{"formula": "In₂ZrI₆", "sg": "R3̄", "case": "2D form, thickness of 4 layers", "xc": "r2SCAN meta-GGA", "theoretical bandgap [eV]": 1.5}
{"formula": "MnFe₂Ni₉", "sg": "Cmmm", "xc": "r2SCAN meta-GGA", "a-axis length [Å]": 4.989, "b lattice parameter [Å]": 14.96, "lattice constant c [Å]": 3.525}
{"formula": "Ti₂WAl", "sg": "Fm3̄m", "case": "(110) surface, film thickness 4.5 Å", "xc": "AM05", "work function [eV]": 3.4}
{"formula": "Sc4AuAg2In", "sg": "R-3m", "case": "neutral Ag vacancy, 32-atom cell, from the pure elements", "xc": "mBEEF", "remark": "doubtful: it includes the strain energy of another functional's geometry", "E_form [eV]": 1.4}
{"formula": "Li₂BrI", "sg": "Cm", "case": "(010) surface, film thickness 8.6 Å", "xc": "r2SCAN meta-GGA", "electron affinity χ [eV]": 1.7}
{"formula": "Ni₂SbTe₃", "sg": "P3̄m1", "case": "Ga-on-Ni substitution (next to 6 Te), sublattice concentration 1/12", "xc": "OFR2", "remark": "doubtful: it includes the strain energy of another functional's geometry", "energy of substitution [eV]": 0.4}
{"formula": "Ru₂RhAl₃", "sg": "P4/mmm", "case": "(110) surface, film thickness 8.4 Å", "xc": "HISS+SOC", "density of electronic states g(E) within roughly 0.2 eV on either side of the Fermi level [states/eV per atom]": 0.335}
{"formula": "ZnCrAlS₄", "sg": "Imma", "case": "Pb-on-Al substitution, sublattice concentration 1/4", "xc": "r2SCAN meta-GGA", "a-axis length [Å]": 7.203, "b lattice parameter [Å]": 7.136, "lattice constant c [Å]": 10.13, "mean dopant-site bond length (CN = 6) [Å]": 2.695, "change in average atomic volume [%]": 3.966}
{"formula": "TaSi2", "sg": "P3212", "case": "Pt substituting for Si, 1 in 18", "xc": "WC", "density of electronic states g(E) within roughly 0.4 eV on either side of the Fermi level [states/eV per atom]": 0.314}
{"formula": "Hf3ZrPd2", "sg": "P4mm", "case": "(110) surface, 9.3 Å film", "xc": "SCAN+rVV10", "work function [eV]": 3.9}
{"formula": "Ru₃Pt₂Ag", "sg": "Cm", "case": "(010) surface, film thickness 6.8 Å", "xc": "HSE06 hybrid DFT", "work function [eV]": 4.6}
{"formula": "Sr₂SnO₄", "sg": "P4₂/ncm", "case": "Cd-on-Sn substitution, sublattice concentration 1/4", "xc": "DFT (PBEsol)", "remark": "doubtful: the moment doesn't fit the electron count, so bands are partly filled on this k-mesh", "net μ_spin per cell [μB]": 0.734, "largest local spin magnetic moment μ_spin [μB]": 0.102}